DFT results

According to r2SCAN meta-GGA, HgCd4SeTe4 (space group R3m) (remark: without LO-TO splitting) has an ω<sub>max</sub>(Γ) of 181 cm^-1.
According to PET-MAD-S 1.6 (machine-learned potential), Zr<sub>2</sub>TiAg (space group P4/mmm) (keeping the Zr<sub>2</sub>TiCu lattice) (remark: doubtful: it relaxed to a cell whose proportions differ from the given one's by over 8%; without LO-TO splitting) has an ω<sub>max</sub>(Γ) of 233 cm^-1.
At the DFT-LDA level, SbRh<sub>3</sub> (space group Pm-3m) (+2.4% isotropic strain within the (001) plane) (remark: without LO-TO splitting) shows an ω<sub>max</sub>(Γ) of 230 cm^-1.
According to PET-MAD-S 1.6 (machine-learned potential), CaAgGaTe3 (space group Cm) (remark: without LO-TO splitting) has an ω<sub>max</sub>(Γ) of 214 cm^-1.
According to PET-MAD-S 1.6 (machine-learned potential), GaAl3N3Sb (space group Cm) (remark: without LO-TO splitting) has an ω<sub>max</sub>(Γ) of 872 cm^-1.
According to PET-MAD-S 1.6 (machine-learned potential), ordered AlP<sub>0.125</sub>As<sub>0.375</sub>Sb<sub>0.5</sub> (space group R3m) (remark: without LO-TO splitting) has an ω<sub>max</sub>(Γ) of 435 cm^-1.
According to HSE06+D3(BJ), ZnBiI (space group Cmcm) (remark: without LO-TO splitting) has an ω<sub>max</sub>(Γ) of 202 cm^-1.
According to SevenNet-0 (machine-learned potential), Fe2Co3Ni (space group P4mm) (remark: without LO-TO splitting) has an ω<sub>max</sub>(Γ) of 321 cm^-1.
At the PET-MAD-S 1.6 (machine-learned potential) level, WMo<sub>8</sub> (space group I4/mmm) (+2.4% isotropic strain within the (100) plane) (remark: without LO-TO splitting) shows an ω<sub>max</sub>(Γ) of 239 cm^-1.
At the DFT (PBEsol) level, WO3 (space group Pbcm) (-0.75% uniaxial strain along [100]) (remark: without LO-TO splitting) shows an ω<sub>max</sub>(Γ) of 1038 cm^-1.
At the SevenNet-l3i5 (machine-learned potential) level, SrAuAs (space group P-6m2) (on the lattice of SrAuP) (remark: without LO-TO splitting) shows an ω<sub>max</sub>(Γ) of 199 cm^-1.
According to rVV10, V<sub>2</sub>Sn (space group I4/mmm) (remark: without LO-TO splitting) has an ω<sub>max</sub>(Γ) of 266 cm^-1.
According to r2SCAN meta-GGA, ordered KTe<sub>0.5</sub>Se<sub>1.5</sub> (space group Cc) (remark: doubtful: it relaxed to a cell whose proportions differ from the given one's by over 8%; without LO-TO splitting) has an ω<sub>max</sub>(Γ) of 231 cm^-1.
According to DFT (PBEsol), PtAg (space group P-6m2) (remark: without LO-TO splitting) has an ω<sub>max</sub>(Γ) of 188 cm^-1.
At the PET-MAD-S 1.6+D3(BJ) (machine-learned potential) level, ZrSnSSe<sub>3</sub> (space group P3m1) (remark: without LO-TO splitting) shows an ω<sub>max</sub>(Γ) of 301 cm^-1.
At the DFT (PBEsol) level, VAl (space group Cmcm) (remark: without LO-TO splitting) shows an ω<sub>max</sub>(Γ) of 432 cm^-1.